Simulation summary

tetragonal Hf0.5Zr0.5O2 in P42/nmc with La at 12.5% and Ge at 6.25% of the cation sites and O vacancies at 3.12% of the O sites for charge neutrality (no applied stress, one SQS realization with cell contents Hf13Zr13La4Ge2O62) was studied in HSE06 on r²SCAN+rVV10 geometries (remark: not checked against measurements; the tetragonal cell is distorted, and is tetragonal only on average), where its calculated electronic band gap (counting any defect levels) equals 5.4 eV.
Within PBE0-D3(BJ), the gas-phase reaction SiEt(OMe)3 → SiEt(OMe)2 + OMe (remark: not checked against measurements) is found to have a BDE at 298 K of 477.6 kJ mol⁻¹ and a ΔS(298 K, 1 bar) for the reaction of 179 J/(mol K).
Within detailed balance with unit sticking on r²SCAN+rVV10//rev-vdW-DF2, atomic I adsorbed on Si-terminated tetragonal WSi2(112) (remark: the same calculation in rev-vdW-DF2 missed its lab check on binding energies) is found to have a log10 of the rate constant for desorption in s⁻¹ at 200 °C of -15.9, a log10 of the rate constant for desorption in s⁻¹ at 300 °C of -10.7 and a log10 of the rate constant for desorption in s⁻¹ at 400 °C of -7.0.
inward diffusion of N at the Al-terminated RuAl(100) surface (1.4 N atoms/nm², from its most stable site up to 2.15 Å deep to that 2.15 to 4.3 Å deep) was studied in rev-vdW-DF2 (remark: not checked against measurements), where its effective barrier for the overall process, ZPE not included equals 1.82 eV, its ZPE correction to the activation energy equals -0.04 eV and its preexponential factor A at 300 °C equals 1.1e+13 s⁻¹.
Within DFT (r2SCAN), a Ga atom (bonded to 4 O; to 5 O without the defect; 2.49 Å from the defect) at an O vacancy holding two H (charge +2; as one H on metal and a hydroxyl; the missing O was bonded to 2 Ga and 1 Zn; nearest metals Ga at 2.0 Å, Zn at 2.1 Å, Ga at 2.5 Å, Ga at 3.1 Å and In at 3.4 Å) in amorphous InGaZnO4 (remark: such values missed their lab check; a learned potential made the glass) is found to have a C_Q(⁷¹Ga) of 15.5 MHz and a η (EFG) of 0.49.
subsurface interstitial C under the Al/Ni-terminated NiAl(110) surface (1.4 C atoms/nm², most stable site up to 2.15 Å deep) was studied in rev-vdW-DF2, where its maximum host-atom displacement equals 0.77 Å and its deformation energy E_def of the host lattice equals 1.11 eV.
Within PBE0-D3(BJ)//ωB97X-D3(BJ), dissociative electron capture by gaseous GaH2(NH2) to form the GaH2⁻ anion and neutral NH2 (remark: not checked against measurements) is found to have an E_th (thermochemical, 0 K) of 2.74 eV.
interstitial H near the interface of Si4O5N2 on Si(001) (4.3 Å into the amorphous Si4O5N2 from interface 1, bonded to 1 N at charge +1, bonded to 1 Si at charge -1) was studied in TASK (remark: one site in one model; shallow levels aren't counted), where its stable charge state at the Si VBM equals 1 e and its q(E_F = E_C), Si equals -1 e.
Within DFT-PBEsol, wurtzite Ga0.75Sc0.25N with Gd on 2.08% of the cation sites (stress-free, one quasi-random Ga35Sc12GdN48 cell) (remark: the same calculation in HSE06 missed its lab check; 4f levels left out) is found to have a calculated electronic band gap (counting any defect levels) of 2.4 eV.
Within hybrid DFT (HSE06), a C–B defect pair (C_N–B_Si) in beta-silicon nitride (ground-state configuration in each charge state) (remark: not checked against measurements) is found to have a defect relaxation volume for q = 0 of -5.8 Å³, a rate of change of formation energy with (001) in-plane biaxial tensile strain at charge 0 of -51 meV/%, a minimum ∂E_form/∂ε over orientations, uniaxial tension along [100] with lateral relaxation, charge state 0 of -22 meV/% and a strain sensitivity of the defect formation energy under [100] uniaxial tensile stress, signed maximum over orientations (q = 0) of -9 meV/%.
The band of the Si-Si stretch of Si bonded to three C and Si (mixed with the motion of the slab's own bonds; one mode per cell) at the reacting site after the step Si-H* + SiMe3Cl → Si-SiMe3* + HCl on H-saturated Si(100)-2×1 (two H per dimer, one on each Si) (A_cell = 1.2 nm²) was studied in rev-vdW-DF2 (remark: the product may have lower forms; less sure, as it couples to atoms that were held), where its harmonic frequency equals 428 cm^-1.
The reaction nPrCOOH → C4H7O2* + H* (by O-H scission, opening one of the surface's Si-O bonds; nPrCOOH = butanoic acid) on OH-terminated amorphous SiO2 (4.1 OH nm⁻²) (slab cell with a surface area of 1.45 nm²) was studied in rev-vdW-DF2//r²SCAN+rVV10 (remark: not checked against measurements; one patch of a glass that a learned potential made; the slab has a lower form), where its adsorbed-product state energy with respect to the isolated reactants equals -0.55 eV.
Ca-doped antipolar orthorhombic Pbca HfO2 with 9.38% Ca on the cation sites and 4.69% charge-compensating O vacancies on the O sites (no applied stress, one SQS realization with cell contents Hf29Ca3O61) was studied in DFT-PBEsol (remark: not checked against measurements), where its calculated electronic band gap (counting any defect levels) equals 4.1 eV.
the gas-phase dissociative electron attachment e⁻ + HfMeF2 → HfF2 + CH3⁻ was studied in r²SCAN-D4//ωB97X-D3(BJ) (remark: not checked against measurements; the spin-orbit correction may lower a closed shell slightly too much), where its E_th (thermochemical, 0 K) equals 3.23 eV.
HCOO(ads) on Cu(111) was studied in rev-vdW-DF2, where its net Bader charge of the adsorbate equals -0.63 e, its work function change upon adsorption at one adsorbate per 0.9 nm² equals -0.14 eV and its top harmonic vibrational frequency of the adsorbed species equals 2919 cm^-1.
surface dissociation AlH2(N(CH3)3)* → AlH2* + N(CH3)3* on Al3Sc(111) with Al/Sc termination was studied in r²SCAN+rVV10//rev-vdW-DF2 (remark: the same calculation in rev-vdW-DF2 missed its lab check), where its transition-state energy relative to the adsorbed reactant equals 0.75 eV.
Within DFT (r2SCAN), Ga on Hf's site next to a vacancy of O in HfZrO4 (space group Pc) (polar orthorhombic phase, Hf and Zr in alternate (001) planes, charge -1, on the O site with 2 Hf at 2.04 to 2.14 Å and 1 Zr at 2.17 Å) (remark: such values missed their lab check, which had only other elements; the frozen core may make Hf's shifts 10 to 20% too large) is found to have an initial-state Hf 4f core-level binding energy shift relative to the pristine crystal for an atom 2.6 Å from the defect center of -0.01 eV, an initial-state Hf 4f core-level binding energy shift relative to the pristine crystal for an atom 4.0 Å from the defect center of -0.30 eV and an initial-state Hf 4f core-level binding energy shift relative to the pristine crystal for an atom 4.8 Å from the defect center of -0.36 eV.
Zn on B's site in h-BN (space group P63/mmc) was studied in hybrid DFT (HSE06) (remark: not checked against measurements), where its ZPL energy for electron capture by the 0 charge state equals 3.60 eV, its d_FC (electron capture, initial charge state 0) equals 0.56 eV, its avg. phonon energy (e⁻ capture at q = 0) equals 129 meV, its classical nonradiative multiphonon (NMP) barrier for electron capture in charge state 0 equals 4.10 eV, its peak photon energy emitted if electron capture by the 0 charge state is radiative equals 3.04 eV and its PL band width W(300 K) for electron capture by the 0 state equals 0.64 eV.
titanium disilicide (space group No. 70) (stoichiometric compound, lattice parameters in the order a < b < c) was studied in RPBE + transition-state theory with r²SCAN vibrations (remark: the same calculation in r2SCAN missed its lab check on diffusion in compounds; leaves out a mechanism that could be faster; a lower path may exist), where its E_a of the formula-unit net-transport diffusivity (not tracer) at 300 °C, ∥ c equals 4.72 eV, its common logarithm of the c-axis net-transport diffusivity (not the tracer value) of whole formula units in cm²/s at 100 °C equals -61.9, its common logarithm of the c-axis net-transport diffusivity (not the tracer value) of whole formula units in cm²/s at 300 °C equals -39.7 and its common logarithm of the c-axis net-transport diffusivity (not the tracer value) of whole formula units in cm²/s at 400 °C equals -33.6.
Within DFT (r2SCAN), an O vacancy near the interface of amorphous HfO2 on amorphous Al2O3 (0.1 Å into the amorphous Al2O3 from interface 1, total charge +1, reaction: H in the O vacancy → the vacancy + H on a nearby anion) (remark: one path at one site in one model; not checked against measurements) is found to have a forward activation energy of 2.15 eV, a barrier height for the reverse reaction of 0.05 eV and an energy of reaction (final minus initial state) of 2.10 eV.
cation–anion co-doped tetragonal Hf0.5Zr0.5O2 (P42/nmc) with Nb on 12.5% of cation sites and N on 6.25% of anion sites (no applied stress, one SQS realization with cell contents Hf14Zr14Nb4O60N4) was studied in DFT (LDA) (remark: the same calculation in r2SCAN+rVV10 missed its lab check), where its ⟨ε^S⟩, static relative permittivity equals 58.7, its smallest eigenvalue of the static ε_r tensor at zero strain change equals 19.7, its middle principal static relative permittivity at fixed strain equals 58.9 and its largest principal low-frequency dielectric constant, clamped (fixed strain) equals 97.7.
Within DFT (r2SCAN), an O atom (bonded to 3 In; 3.79 Å from the defect) at interstitial H (charge -1; as H on metal; nearest metals In at 1.8 Å, In at 2.7 Å, In at 2.7 Å, In at 3.1 Å and In at 3.1 Å) in a-InGaZnO (In:Ga:Zn = 10:1:1) (remark: such values missed their lab check; a learned potential made the glass; usually not the lowest form at this charge) is found to have a nuclear quadrupole coupling constant C_Q of ¹⁷O of 4.88 MHz and a η (EFG) of 0.44.
gaseous Hf(O)H (name: hydridooxohafnium) was studied in binary-encounter-Bethe (BEB) theory on Hartree-Fock orbitals with an ωB97M-V threshold (remark: not checked against measurements; Hartree-Fock's electronic state may differ from DFT's), where its 50 eV total electron ionisation (EI) cross-section equals 6.58 Å², its 70 eV total electron ionisation (EI) cross-section equals 6.76 Å², its 100 eV total electron ionisation (EI) cross-section equals 6.49 Å², its 200 eV total electron ionisation (EI) cross-section equals 5.14 Å², its 500 eV total electron ionisation (EI) cross-section equals 3.04 Å² and its 1000 eV total electron ionisation (EI) cross-section equals 1.85 Å².
Within transition-state theory on r²SCAN+rVV10, tetrakis(ethylmethylamido)hafnium adsorbed on a full inhibitor layer of butylphosphonic acid (bound by BuPO3H2 → PC4H10O3* + ½ H2; 5.4 per nm²) on clean tungsten (110) surface (1.48 nm² supercell, gas pressure 10 Pa) (remark: not checked against measurements; with estimated vibrations) is found to have a lg θ_eq for molecular adsorption at 250 °C, with no reactions considered of -10.5.
wurtzite AlN with La on 33.3% of the cation sites ((0001) film at -1% biaxial strain, one quasi-random Al32La16N48 cell) was studied in DFT (LDA) (remark: not checked against measurements), where its open-circuit LA velocity along c, v_L^D equals 7.09 km/s.
Within hybrid DFT (HSE06), 3 H added to a Ga vacancy near the interface of a-Al2O3 deposited on a-InGa3Zn2O8 (2.2 Å into the a-InGa3Zn2O8 from interface 1) (remark: one site in one model) is found to have a net spin polarization N↑ − N↓ in charge state 0 of 0.00 μ_B.
Within r²SCAN+rVV10 on r²SCAN geometries, an excess Cu atom in non-crystalline HfAl2O5 (mean of per-cell minimum-energy sites) (remark: not checked against measurements; a learned potential made the glass) is found to have a (2+/+) defect level above the top of the valence band of 1.46 eV.
Within r²SCAN+rVV10 with HSE06 band edges, Cl incorporated on the P sublattice in zinc-blende indium phosphide (remark: a further charge may be stable) is found to have a highest stable charge q of 2 e and a minimum stable charge state of 0.00 e.
2,2,6,6-tetramethyl-3,5-heptanedione (enol) adsorbed on bare Cu2O(111) (not dissociated, surface concentration 0.81E14 cm-2) was studied in r²SCAN+rVV10 (remark: at best metastable, as a reacted form is lower in r2SCAN+rVV10), where its E_ad (negative values indicate attraction to the surface) equals -1.60 eV.
Within DFT-PBEsol, interstitial N in rhombohedral LaAlO3 (space group R-3c) (in the lowest form on its migration path) (remark: rough, as the host's stress is far from linear; a rival form or path lies close; not checked against measurements) is found to have a charge-state -1 relaxation volume, Fermi level pinned to the valence band edge of 15.1 Å³ and a relaxation volume ΔV_rel of the -1 charge state, Fermi energy at the conduction band edge of 16.3 Å³.
the decomposition of chemisorbed or physisorbed TiH(NH2) to surface-bound Ti(NH2) and H on N/Ti-terminated TiN(100) was studied in harmonic transition-state theory on optB88-vdW//rev-vdW-DF2 (remark: the same calculation in rev-vdW-DF2 missed its lab check on barriers), where its log10 of the forward rate coefficient in s⁻¹ at 200 °C equals -4.4, its log10 of the forward rate coefficient in s⁻¹ at 300 °C equals -1.3, its log10 of the forward rate coefficient in s⁻¹ at 400 °C equals 0.9 and its log₁₀(k_−1/s⁻¹), reverse step, per site with θ = 1 for each reacting adsorbate, T = 300 °C equals 10.2.
Ta incorporated on the Al sublattice in zinc-blende aluminum phosphide (space group No. 216) (charge state 0, 2 unpaired spins, defect concentration 1e20 cm⁻³) was studied in PBEsol (partly with r²SCAN force constants) + T-matrix and Boltzmann transport (remark: the same calculation in r2SCAN missed its lab check; leaves out scattering by the defect's spin or reorientation), where its lattice contribution to the thermal conductivity at 200 K equals 42.9 W/mK, its lattice contribution to the thermal conductivity at 400 K equals 25.8 W/mK and its lattice contribution to the thermal conductivity at 600 K equals 18.5 W/mK.